Calculated properties

At the PBEsol level, the (100) surface plane of PtCoW2P2 (space group Pmn2_1) (film 5.9 angstroms in thickness) shows a density of states within about 0.2 eV of the Fermi energy of 0.856 states/eV per atom. According to r2SCAN+rVV10, CaBi2 (space group Cmcm) (remark: doubtful) has a density of states within about 0.2 eV of the Fermi energy of 0.370 states/eV per atom. At the LDA level, the (10-10) surface of Li5In4 (space group P-3m1) (8.2 Å film) (remark: doubtful: the cells may differ in a second way, such as a distortion that only some of them made, so their differences needn't come from the stated change) shows a density of states within about 0.2 eV of the Fermi energy of 0.330 states/eV per atom. According to PBEsol, the (110) surface plane of Pt4Ru (space group I4/mmm) (film 5.9 angstroms in thickness) has a density of states within about 0.2 eV of the Fermi energy of 1.587 states/eV per atom. According to r2SCAN, the (11-20) surface of CaGeSi (space group R3m) (11.8 Å film) has a density of states within about 0.2 eV of the Fermi energy of 0.193 states/eV per atom. According to PBE, the (11-20) surface plane of Nb3CN2 (space group P-6m2) (film 6.0 angstroms in thickness) has a density of states within about 0.2 eV of the Fermi energy of 0.612 states/eV per atom. According to r2SCAN, the (110) surface plane of TiZrN2 (space group P4/mmm) (film 8.9 angstroms in thickness) has a density of states within about 0.2 eV of the Fermi energy of 0.485 states/eV per atom. According to PBEsol, the (110) surface plane of NiCo2Fe (space group P4/mmm) (film 5.2 angstroms in thickness) has a density of states within about 0.2 eV of the Fermi energy of 1.380 states/eV per atom, a degree of spin polarisation around EF of -76.59 % and a maximum spin magnetic moment on a single atom of 2.856 μB. According to PBEsol, the (11-20) surface plane of Sn2CuAu (space group P-3m1) (film 4.3 angstroms in thickness) has a density of states within about 0.2 eV of the Fermi energy of 0.600 states/eV per atom. At the LDA level, the (100) surface plane of SnNiAg2 (space group P4/nmm) (film 4.2 angstroms in thickness) shows a density of states within about 0.2 eV of the Fermi energy of 0.571 states/eV per atom. At the PBEsol level, the (0001) surface plane of Mo2WNb2 (space group R-3m) (film 4.6 angstroms in thickness) shows a density of states within about 0.2 eV of the Fermi energy of 1.199 states/eV per atom. According to PBE, Zr2Hf3 (space group C2/m) has a density of states within about 0.2 eV of the Fermi energy of 0.867 states/eV per atom.